bare Pt(111), reaction pyridine → C5H4N* + H* (by C-H scission), 1.07 nm² cell by RPBE//r2SCAN+rVV10 (remark: r2SCAN+rVV10 missed its lab check on barriers; its electronic state is in doubt) -> activation barrier relative to the adsorbed state 0.27 eV, ΔETS (vs. separated reactants) 0.45 eV
the aqueous cleavage of the Ge-Si bond of GeH(GeH3)2-SiH3 (a cluster model of SiGe) by F⁻, 3 further explicit waters, etchant at 1 mol/L, direct path with no adduct by B3LYP-D4/C-PCM (remark: this method missed its lab check; ωB97M-V's barriers for Ge and SiGe are far above those from measured etch rates) -> G(top) − G(bottom) at 25 °C for the two points that set the ωB97M-V barrier 183.4 kJ mol⁻¹
low-density amorphous InGaZnO4 (mass density 5.53 g/cm³) containing an H_i defect, hydroxyl form, q = -1, O bound to Zn/In at 1.96/2.14 Å, next-closest O to H 1.8 Å away by r2SCAN (remark: a learned potential made the glass; this method's wavenumbers just missed their lab check) -> ω(O-H), harmonic stretch 3300 cm⁻¹, d(O–H) 0.987 Å, net atomic charge of H from Bader analysis 0.60 e
electron-induced ion-pair dissociation of gaseous SnCl3(NC4H8) into the SnCl3⁻ anion and a rearranged NC4H8⁺ cation, ligand: pyrrolidino by r2SCAN-D4//ωB97X-D3(BJ) (remark: not checked against measurements) -> thermochemical onset at 0 K 3.57 eV
Ir(111) surface with a 1/4 ML (2×2) oxygen overlayer in fcc hollow sites, surface Ir atom (bonded to 9 Ir, and to 2 C of the adsorbate; 1.0 Å below the adsorbate-free surface's top heavy atom) beside intact adsorbed hexafluorobutadiene, θ = 0.98 nm⁻² by r2SCAN+rVV10 (remark: at best metastable, as a reacted form is lower; a bond of the surface opens) -> length of the shortest iridium–iridium bond 2.70 Å, longest Ir–Ir bond 2.88 Å, shortest surface–adsorbate Ir–C distance 2.10 Å, d_max(Ir–C) to the adsorbate 2.21 Å
otherwise H-passivated (110) surface of Si, band of the symmetric C-H stretch of CH3 bonded to Si (one mode per cell) at the reacting site after the step SiH3CH3(g) → SiH2CH3* + H* (at two bonded surface atoms (bare Si and bare Si)), lateral cell size 1.3 nm² by PBEsol (remark: not checked against measurements; the product may have lower forms) -> infrared intensity I⊥ (per cell, field perpendicular to the surface plane) 1.6 km/mol
AlN(10-10), with one NH2 on each top Al and one H on each top N, band of the N-H stretch of NH bonded to Al and Hf (one mode per cell) at the reacting site after the step N-H* + Hf(NEtMe)4 → N-Hf(NEtMe)3* + HNEtMe, 0.9 nm² cell by rev-vdW-DF2 (remark: the product may have lower forms) -> ω_harm 3294 cm⁻¹
α-cristobalite SiO2(101) with 4.9 single silanols per nm², reaction O-H* + Sn(tBu)(NMe2)3 → O-Sn(tBu)(NMe2)2* + HNMe2 (first ligand exchange), 1.63 nm² cell by r2SCAN+rVV10 (remark: not checked against measurements) -> E_ads of the unreacted molecule (negative = bound) -1.42 eV, energy of the separated products relative to the separated reactants -1.57 eV, ΔE_rxn from the separated reactants to the separated products, at the most favourable site found -1.72 eV, reaction energy to the adsorbed product state, referenced to the separated reactants, before desorption -2.01 eV, product desorption energy 0.44 eV